Computed values

r2SCAN fit to orders gives cubic Cs2HgPdF6 [Fm-3m] (transition: Néel) a mean-field Néel temperature by the fit to orders of 123 K, a Curie-Weiss temperature by the fit to orders of -314 K, a magnon bandwidth by the fit to orders of 59 meV and a magnon speed by the fit to orders of 40.0 km/s.
In experiments on MnTeO3 (orthorhombic high-pressure form, MnSeO3 type, Pnma), the Curie-Weiss temperature is -130 K. r2SCAN+U fit to orders predicts that MnTeO3 [P63mc] (transition: Néel) has a mean-field Néel temperature by the fit to orders of 145 K, a Curie-Weiss temperature by the fit to orders of -169 K, a magnon bandwidth by the fit to orders of 16 meV and a magnon speed by the fit to orders of 6.7 km/s.
r2SCAN+U fit to orders gives monoclinic CoMoO(PO4) [C2/c] (transition: Néel) a mean-field Néel temperature by the fit to orders of 205 K, a Curie-Weiss temperature by the fit to orders of -84 K, a magnon bandwidth by the fit to orders of 46 meV and a magnon speed by the fit to orders of 11.6 km/s.
r2SCAN+rVV10 fit to orders predicts that tetragonal KFeI4 [P4/nbm] (transition: Néel) has a mean-field Néel temperature by the fit to orders of 164 K, a Curie-Weiss temperature by the fit to orders of -122 K and a magnon bandwidth by the fit to orders of 19 meV.
r2SCAN+U fit to orders gives rhombohedral MnTcO3 [R32] a mean-field Néel temperature by the fit to orders of 678 K.
r2SCAN+U fit to orders, mean field gives trigonal BaCoO2 [P3_121] (transition: Néel) a mean-field Néel temperature by the fit to orders of 281 K.
r2SCAN fit to orders predicts that orthorhombic vanadium phosphorus triselenide [Cmc2_1] (transition: Néel) has a mean-field Néel temperature by the fit to orders of 709 K, a Curie-Weiss temperature by the fit to orders of -840 K, a magnon bandwidth by the fit to orders of 117 meV and a magnon speed by the fit to orders of 50.6 km/s.
r2SCAN fit to orders predicts that rhombohedral molybdenum(III) fluoride [R-3c] (transition: Néel) has a mean-field Néel temperature by the fit to orders of 186 K, a Curie-Weiss temperature by the fit to orders of -185 K, a magnon bandwidth by the fit to orders of 32 meV and a magnon speed by the fit to orders of 11.7 km/s.
r2SCAN+U fit to orders gives monoclinic CsAgMnO3 [P2_1/m] (transition: Néel) a mean-field Néel temperature by the fit to orders of 274 K, a Curie-Weiss temperature by the fit to orders of -244 K, a magnon bandwidth by the fit to orders of 50 meV and a magnon speed by the fit to orders of 18.9 km/s.
r2SCAN fit to orders, mean field predicts that orthorhombic RbFeZnP2 [Cccm] (transition: Néel) has a mean-field Néel temperature by the fit to orders of 2149 K.
r2SCAN+U+rVV10 fit to orders, mean field predicts that tetragonal dicesium manganese tetrachloride [I4/mmm] has a mean-field Néel temperature by the fit to orders of 101 K.
r2SCAN+U fit to orders, mean field predicts that rhombohedral Ga3MoO6 [R-3] (transition: Néel) has a mean-field Néel temperature by the fit to orders of 1862 K.
r2SCAN+U+rVV10 fit to orders, mean field gives K3Fe2Cl9 [C2] (transition: Néel) a mean-field Néel temperature by the fit to orders of 233 K.
r2SCAN+U fit to orders, mean field predicts that orthorhombic cobaltic fluoride [Cmmm] (transition: Néel) has a mean-field Néel temperature by the fit to orders of 888 K.
r2SCAN+U fit to orders gives PrMoO3 [Pnma] (transition: Néel) a mean-field Néel temperature by the fit to orders of 318 K, a Curie-Weiss temperature by the fit to orders of -332 K, a magnon bandwidth by the fit to orders of 55 meV and a magnon speed by the fit to orders of 21.0 km/s.
r2SCAN+U+rVV10 fit to orders, mean field predicts that orthorhombic CaMn2O4 [Cmcm] (transition: Néel) has a mean-field Néel temperature by the fit to orders of 241 K.
r2SCAN+U fit to orders gives CoFeO(PO4) [C2/c] (transition: Néel) a mean-field Néel temperature by the fit to orders of 406 K, a Curie-Weiss temperature by the fit to orders of -276 K, a magnon bandwidth by the fit to orders of 58 meV and a magnon speed by the fit to orders of 16.2 km/s.
r2SCAN+U fit to orders, mean field predicts that eskolaite (chromic oxide) (transition: Néel) has a mean-field Néel temperature by the fit to orders of 295 K.
r2SCAN+U fit to orders, mean field predicts that cubic K2FeAuF6 [Fm-3m] (transition: Néel) has a mean-field Néel temperature by the fit to orders of 57 K.